Simulation summary

ordered In0.2Ga0.8P in No. 160 | optB88-vdW | computed band gap: 1.01 eV
Ca4AsSbO in No. 107 | PBEsol+D3 | computed band gap: 1.05 eV
PtPdS4 in No. 14 | HSE06 hybrid DFT | computed band gap: 1.19 eV
Y2ScIn3Se6 in No. 12 | r2SCAN+SOC | computed band gap: 0.77 eV